Simulation summary

PBEsol on HSE06 geometries predicts that a Ca substitutional on Al neighboring a vacancy on the N sublattice in wurtzite aluminum nitride (charge +1, spin 1/2, about Cs symmetry, nucleus: N with 4 Al at 1.82 to 1.90 Å, 1.82 Å from the atom with the most spin, mean of 2 alike) has an isotropic ¹⁴N hyperfine coupling a of 5.78 MHz, an axial ¹⁴N hyperfine coupling b (A∥ = a + 2b) of 1.61 MHz, a quadrupole coupling eQVzz/h of ¹⁴N of 0.17 MHz and a net spin on the atom (in its Voronoi cell) of 0.033 electrons.
PBEsol on HSE06 geometries gives a B antisite on the N site in zinc blende boron nitride (charge +1, spin 1/2, about Cs symmetry, nucleus: N with 4 B at 1.55 to 1.57 Å, 2.54 Å from the atom with the most spin, mean of 2 alike) (remark: the ground state is unsure) an isotropic ¹⁴N hyperfine coupling a of 5.59 MHz, an axial ¹⁴N hyperfine coupling b (A∥ = a + 2b) of 2.60 MHz, a quadrupole coupling eQVzz/h of ¹⁴N of 0.22 MHz and a net spin on the atom (in its Voronoi cell) of 0.042 electrons.